HfZr₂NbO₈ (C222) | PBEsol (remark: doubtful) | D(E) averaged from about 0.4 eV below to about 0.4 eV above E_F: 0.329 states/eV per atom